crystal & symmetry & method & formation enthalpy [eV atom⁻¹] & measured \\
\hline
spinel CdCr2Se4 & Fd-3m & DFT-r2SCAN & -0.84 & - \\
Mg$_{2}$ZnP$_{2}$ & #164 & DFT-r2SCAN & -0.62 & - \\
AcCdInO$_{4}$ & #91 & DFT-r2SCAN & -2.17 & - \\
rhombohedral graphite (C) & - & r2SCAN+rVV10 & 0.00 & C (diamond, Fd-3m): formation enthalpy 1.9 kJ/mol (298 K, calorimetry) \\